DFT results

DFT (PBEsol) gives CsKNH5 [Cm] a mean atomic volume of 17 Å³ per atom.

HSE06 hybrid DFT gives the (100) surface of LaRu2Si2N [I4/mmm] (10.2 Å film) a computed energy band gap of 0.0 eV.

DFT (PBEsol) gives the (0001) surface of RhCu3Ga3 [P63/m] (6.2 Å film) a work function φ of 4.7 eV.

DFT (PBEsol) predicts that hexagonal Sc₂Mn₃Fe [#194] has a density of states within about 0.4 eV of the Fermi energy of 1.120 states/eV per atom, a spin polarization ratio near the Fermi energy of 3.55 % and a maximum spin magnetic moment on a single atom of 0.973 μ_B.

PET-OMAD-S (machine-learned potential) predicts that YTlSeTe [P-6m2] has a wavenumber of the lowest-lying optical phonon at the Brillouin zone centre (negative if imaginary) of 34.65 cm-1.

DFT (PBEsol) predicts that a neutral vacancy on the Cs sublattice (8-fold site) in triclinic Cs₂PSe₅ [#2] (32-atom cell, from the pure elements) has a formation energy of 3.5 eV.

HSE06 hybrid DFT predicts that the (100) surface of BaCa3Pd [I4mm] (5.7 Å film) (remark: doubtful) has an EA of 2.4 eV.

r2SCAN meta-GGA gives monoclinic W₂Sn₂S₇Se [#8] a cell length a of 12.92 Å, a lattice parameter b of 6.877 Å and a unit-cell edge length c of 7.580 Å.

rev-vdW-DF2 predicts that a Sn atom occupying a Pt lattice site in 1T-PtSe₂ [#164] (1 in 9) (remark: doubtful: it relaxed to a cell whose proportions differ from the given one's by over 8%) has a density of states within about 0.4 eV of the Fermi energy of 0.270 states/eV per atom.

r2SCAN meta-GGA predicts that the (110) tetragonal HfZrCSi surface [#123] (12.5 Å film) has a ⟨d_NN⟩ of 2.417 Å, a film thickness (nucleus to nucleus) of 11.02 Å and a shortest interatomic distance of 2.228 Å.

PET-OMAD-S+D3(BJ) (machine-learned potential) predicts that orthorhombic Mg₂Cd₂SeTe₃ [#38] has a ΔH_f of -0.6 eV/atom.

HISS gives the (100) monoclinic InAlSe₂ surface [#15] (12.0 Å film) an EA of 5.1 eV.

r2SCAN meta-GGA predicts that a sheet of WReS3Se (remark: doubtful) has a work function φ of 4.6 eV.

r2SCAN meta-GGA gives a C atom occupying an O lattice site (4-fold site) in orthorhombic BaNb₄O₆ [#65] (1 in 18) a density of states within about 0.4 eV of the Fermi energy of 0.282 states/eV per atom.

PBEsol+DMFT predicts that Ta2Mo [P4/nmm] has a maximum long-time d-shell magnetic moment in the paramagnetic phase of 0.083 μ_B, a maximum equal-time d-shell moment of 1.744 μ_B and a ratio of the quasiparticle effective mass to the band mass of 1.023.

r2SCAN meta-GGA predicts that the (110) orthorhombic CsUAuTe₃ surface [#63] (8.4 Å film) has an ionization energy of 4.4 eV.